Formula, Symmetry, System, Method, Remark, Result
3C-silicon carbide, -, "Mn(Si), 3C polytype, charge +1, spin 1, about Td symmetry, nucleus: Si with 4 C at 1.88 to 1.89 Å, 4.36 Å from the atom with the most spin, mean of 6 alike", PBEsol on HSE06 geometries, may be spin-contaminated, spin-up minus spin-down electron count in the atom's Voronoi cell 0.000 electrons
c-silicon, -, "nearest-neighbor S(Si)–Au(Si) pair, charge +1, spin 1, about C3v symmetry, nucleus: Si with 4 Si at 2.33 to 2.36 Å, 3.81 Å from the atom with the most spin, mean of 3 alike", PBEsol on HSE06 geometries, the ground state is unsure, spin-up minus spin-down electron count in the atom's Voronoi cell 0.011 electrons
monoclinic HfO2, P21/c, "C on O's site next to W on Hf's site, charge +1, spin 1/2, on the O site with 4 Hf at a mean 2.20 Å, about C1 symmetry, nucleus: Hf with 6 O at 2.03 to 2.23 Å and 1 C at 2.44 Å, 2.44 Å from the atom with the most spin", PBEsol on HSE06 geometries, this charge is never the stable one, spin-up minus spin-down electron count in the atom's Voronoi cell 0.045 electrons
zinc-blende SiGe, F-43m, "Fe on Si's site, an ordered alloy, charge -2, spin 2, about Td symmetry, nucleus: Fe with 4 Ge at 2.43 Å, part of the defect and with the most spin", HSE, -, spin-up minus spin-down electron count in the atom's Voronoi cell 3.888 electrons; l = 0 projected spin population in the atom's PAW sphere 0.030 electrons; p contribution to the site's PAW-sphere spin magnetisation 0.122 electrons; N_d↑ − N_d↓ in the atom's PAW sphere 3.433 electrons
HfZrO4 (HZO), #7, "nearest-neighbor Y(Hf)–W(Hf) pair, polar orthorhombic phase, Hf and Zr in alternate (001) planes, charge 0, spin 1/2, about C1 symmetry, nucleus: Y with 7 O at 2.15 to 2.36 Å, part of the defect, 3.8 Å from the atom with the most spin", r2SCAN on HSE06 geometries, -, spin-up minus spin-down electron count in the atom's Voronoi cell 0.002 electrons